DFT results

| Crystal | Symmetry | Functional | Energy of mixing from SnGe2Se6 and SnSi2Se6 in the C2/c structure [meV/atom] |
|---|---|---|---|
| SnSiGeSe6 | C2, no. 5 | DFT-r2SCAN | -1.192 |